With RPBE//rev-vdW-DF2, we obtain for the reaction N2O* → NO* + N* on Rh(111) precovered with 9.9 O per nm² (1.01 nm² cell) (remark: the barrier may be far too high, as the path may not begin at the reactant's lowest pose; the layer rearranges into a higher form than its reference, and a lower one may exist; the search may have missed a lower arrangement of the layer; the saddle is mainly another motion than the bond's breaking; the reactant is unbound in this method, so this means little) an energy barrier for the surface reaction from the adsorbed initial state of 1.83 eV.